Simulation summary

Formula	Space group	Functional	Shear modulus [GPa]	Young's modulus [GPa]	Poisson ratio	Density [g/cm³]	Hydrostatic bulk modulus [GPa]	Universal anisotropy index	observed
trigonal ordered ZnSe$_{0.2}$S$_{0.8}$	P3m1, trigonal	r²SCAN	33.9	88.3	0.30	4.39	75.0	0.22	-
InO2H	Pnnm	r²SCAN	74.8	196	0.31	6.27	176	0.27	InO2H (Pmn21): density = 6.25 g/cm³ (X-ray density)
orthorhombic CoNi$_2$Te$_4$	Imma, orthorhombic	r²SCAN	38.8	101	0.31	7.65	87.7	0.06	-
tetragonal Cu$_4$Si	I4/m, tetragonal	r²SCAN	60.7	162	0.34	8.11	165	1.3	Cu4Si (phase not stated): density = 7.53 g/cm³
tetragonal Pd$_4$La$_2$As$_3$P	P-4m2, tetragonal	r²SCAN	41.6	112	0.34	8.25	120	0.11	-
SmCo2B2	I4/mmm	r²SCAN	105	257	0.22	7.85	150	0.36	-
trigonal VMg$_2$O$_3$	P-3m1, trigonal	r2SCAN+U	125	303	0.21	4.28	172	0.03	-
orthorhombic Ga$_3$IrBa$_4$	Pmm2, orthorhombic	r²SCAN	10.7	28.3	0.32	5.90	25.6	2.2	-